Simulation summary

Formula; Symmetry; Case; Method; Remark; Result
Hg2Zn3S4Se; Imm2; +3% shear strain between [100] and [010]; DFT (PBE); -; me* 0.06 mₑ
tetragonal Ga₇AlSb₈; P4̄m2; -; PBE+D3; doubtful: the gap is so narrow that the bands may be inverted; directional harmonic mean hole mass ⟨1/mh*⟩⁻¹ 0.045 mₑ
cubic CsRbPtI₆; F4̄3m; -2.4% biaxial strain in the (111) plane; DFT-LDA; -; calculated VBM–CBM gap 0.26 eV
tetragonal Sr₂TiNbO₆; P4/mmm; -1% biaxial strain in the (001) plane; DFT (PBE); -; "density of states N(E) averaged over approximately EF ± 0.2 eV 0.199 states/eV per atom; strain energy Es 3.234 meV/atom; mean biaxial stress (tension positive) -3.935 GPa"
orthorhombic TaRuRhCo; Pmmm; -; DFT (PBE); -; "density of states N(E) averaged over approximately EF ± 0.2 eV 0.949 states/eV per atom; mean Fermi speed 3.698 10⁵ m/s; G_VRH 135.9 GPa; aggregate Young's modulus Y (VRH) 347.4 GPa; Poisson's ratio from the Hill-averaged bulk and shear moduli 0.278; longitudinal sound speed in the polycrystalline material 5.780 km/s"
tetragonal HfZr₃O₈; P4̄m2; -; DFT (PBEsol); doubtful; directional harmonic mean hole mass ⟨1/mh*⟩⁻¹ 1.615 mₑ
monoclinic In₂ScAlN₄; Pm; -; DFT (PBEsol); -; "density 5.369 g/cm^3; nearest-neighbor distance averaged over all atoms 2.001 Å; length of lattice vector a 5.858 Å; b 3.385 Å; unit-cell edge length c 5.932 Å; conventional unit cell angle β 109.9 °"
Ta3Co3Ge2Si; P-6; -; DFT (PBE); -; density of states N(E) averaged over approximately EF ± 0.2 eV 0.770 states/eV per atom